First-principles data

r2SCAN+rVV10 gives Ga-doped, O-deficient tetragonal Hf₀.₅Zr₀.₅O₂ (P42/nmc) with Ga on 6.25% of cation sites and compensating vacancies on 1.56% of O sites (εxx = εyy = -1% referred to the polar phase's (001) plane, this phase's own lowest-energy orientation, one SQS realization, Hf₁₅Zr₁₅Ga₂O₆₃) an effective coordination number around Ga of 4.0, an average bond length lav of Ga of 1.886 Å, an effective coordination number around Hf of 6.4, an average bond length lav of Hf of 2.122 Å, an effective coordination number around Zr of 6.6 and an average bond length lav of Zr of 2.143 Å. r2SCAN+rVV10 predicts that rs-GaN with 41.7 cation% Sc (zero stress, one Ga₂₈Sc₂₀N₄₈ special quasirandom structure (SQS)) has an effective coordination number around Ga of 5.9, an average bond length lav of Ga of 2.143 Å, an effective coordination number around Sc of 6.0, an average bond length lav of Sc of 2.199 Å, an effective coordination number around N of 5.9 and an average bond length lav of N of 2.164 Å. r2SCAN+rVV10 predicts that rs-GaN with 58.3 cation% Sc (zero stress, one Sc₂₈Ga₂₀N₄₈ special quasirandom structure (SQS)) has an effective coordination number around Ga of 5.9, an average bond length lav of Ga of 2.162 Å, an effective coordination number around Sc of 6.0, an average bond length lav of Sc of 2.210 Å, an effective coordination number around N of 5.9 and an average bond length lav of N of 2.189 Å. r2SCAN+rVV10 gives zinc-blende-type GaN alloyed with Mg and Nb at cation fractions of 25% and 12.5%, respectively (zero stress, one Ga₃₀Mg₁₂Nb₆N₄₈ special quasirandom structure (SQS)) an effective coordination number around Ga of 3.8, an average bond length lav of Ga of 1.949 Å, an effective coordination number around Nb of 3.9, an average bond length lav of Nb of 1.944 Å, an effective coordination number around Mg of 3.9 and an average bond length lav of Mg of 2.060 Å.